According to transition-state theory on HSE06-D3(BJ)//r²SCAN+rVV10, the reaction O-H* + Si2Cl6 → O-Si(SiCl3)Cl2* + HCl at a full inhibitor layer of (dimethylamino)trimethylsilane (bound by SiMe3(NMe2) + H* → SiC3H9* + C2H7N; 2.8 per nm²) on a-SiO2 (4.1 OH/nm²) (A = 1.45 nm², P = 10 Pa) (remark: not checked against measurements; one patch of a glass that a learned potential made; the slab has a lower form; with estimated vibrations) has a lg(k/s⁻¹) for the reaction starting from the adsorbed state, 400 °C of -7.8.
At the transition-state theory on optB88-vdW//r²SCAN+rVV10 level, the reaction N-H* + MoCp2H2 → N-MoH2(C5H5)* + CpH (MoCp2H2 = bis(cyclopentadienyl)dihydridomolybdenum) at a full inhibitor layer of acetylacetone (enol) (bound by Hacac + NH2* → C5H7O2* + NH3; 3.4 per nm²) on amorphous Si3N4 surface with 4.3 NH2 nm⁻² and 4.3 NH nm⁻² (A = 1.16 nm², P = 10 Pa) (remark: not checked against measurements; a structure isn't fully relaxed; from a constrained structure, not a true saddle; its edge-sharing tetrahedra may be unusually reactive; one patch of a glass that a learned potential made; the slab has a lower form; with estimated vibrations) shows a lg(k/s⁻¹) for the reaction starting from the adsorbed state, 250 °C of -62.5.
At the transition-state theory on optB88-vdW//r²SCAN+rVV10 level, the reaction O-H* + Ru(tmm)(CO)3 → O-Ru(CO)3(tmm·H)* (Ru(tmm)(CO)3 = tricarbonyl(trimethylenemethane)ruthenium) at a full inhibitor layer of (dimethylamino)trimethylsilane (bound by SiMe3(NMe2) + H* → SiC3H9* + C2H7N; 2.5 per nm²), less one molecule per cell, on native-oxide model for ruthenium consisting of a disordered RuO2 layer on Ru(0001) with 3.8 OH per square nanometre (A = 1.57 nm², P = 10 Pa) (remark: not checked against measurements; its electronic state is in doubt; one patch of a glass that a learned potential made; other bonds change too; with estimated vibrations) shows a lg(k/s⁻¹) for the reaction starting from the adsorbed state, 250 °C of 0.7.
According to transition-state theory on rev-vdW-DF2//r²SCAN+rVV10, the reaction Hf(MeCp)2Me(OMe) → Hf(MeCp)2(OMe)* + Me* (Hf(MeCp)2Me(OMe) = methoxo(methyl)bis(methylcyclopentadienyl)hafnium) at a full inhibitor layer of butanethiol (bound by BuSH → C4H9S* + ½ H2; 5.7 per nm²), less one molecule per cell, on clean Ru(0001) (A = 1.57 nm², P = 10 Pa) (remark: not checked against measurements; from a constrained structure, not a true saddle; with estimated vibrations) has a lg(k/s⁻¹) for the reaction starting from the adsorbed state, 250 °C of -14.9.